Calculated properties

1. monoclinic manganese platinum selenide (MnPt2Se6) (C2/m): rVV10 lowest zone-center optical phonon frequency (negative if imaginary) 59.59 1/cm